Calculated properties

r²SCAN predicts that C on Si's site next to interstitial H in 3C-SiC (space group F-43m) (3C polytype, charge +1, C3v symmetry, local vibrational mode: the 2nd highest of 4, 2-fold degenerate) (remark: may lie within the host's longitudinal optical band) has a deuterium isotopic shift Δν in the harmonic approximation (D substituted for the defect H) of -7.6 1/cm, a harmonic isotopic frequency ratio ω_H/ωD (D substituted for the H atom of the defect) of 1.008 and a harmonic vibrational frequency shift on substituting ¹³C for the defect's ¹²C of -12.1 1/cm.